Calculated properties

Within transition-state theory on r²SCAN+rVV10, AlCl3 adsorbed on amorphous SiO$_{2}$ film surface with an areal OH density of 4.1/nm² (1.45 nm² cell, gas at 10 Pa) (remark: not checked against measurements; one patch of a glass that a learned potential made; the reference surface relaxed to a lower form; the slab has a lower form) is found to have a common logarithm of the fraction of sites occupied by the intact molecule at equilibrium at 250 °C, disregarding reactions of 0.0.
Pentakis(dimethylamido)tantalum adsorbed on a full inhibitor layer of bis(dimethylamino)dimethylsilane (bound by SiMe2(NMe2)2 → SiC6H17N2* + ½ H2; 1.9 per nm²), less one molecule per cell, on bare Ru(0001) (1.57 nm² cell, gas at 10 Pa) was studied in transition-state theory on rev-vdW-DF2//r²SCAN+rVV10 (remark: not checked against measurements; with estimated vibrations), where its common logarithm of the fraction of sites occupied by the intact molecule at equilibrium at 250 °C, disregarding reactions equals -6.7.
Tricarbonyl(trimethylenemethane)ruthenium adsorbed on a full inhibitor layer of methanesulfonic acid (bound by MeSO3H + NH2* → CH3SO3* + NH3; 3.4 per nm²) on a-Si$_{3}$N$_{4}$ slab terminated by NH$_{2}$ (4.3 nm⁻²) and NH (4.3 nm⁻²) (1.16 nm² cell, gas at 10 Pa) was studied in transition-state theory on rev-vdW-DF2//r²SCAN+rVV10 (remark: not checked against measurements; one patch of a glass that a learned potential made; the slab has a lower form; with estimated vibrations), where its common logarithm of the fraction of sites occupied by the intact molecule at equilibrium at 250 °C, disregarding reactions equals -9.2.